Computed values

| Formula | Space group | Case | Method | Result |
|---|---|---|---|---|
| Ba2ZrSnO6 | P4/mmm | - | mBJ | harmonic mean of the directional hole effective masses 1.797 m0 |
| orthorhombic ZnSiN₂ | #33 | shear strain of +2.25% between the [010] and [001] directions | GGA-PBE | harmonic mean of the directional hole effective masses 1.166 m0; E_strained − E_unstrained 1.834 meV per atom; shear stress σs 2.475 GPa |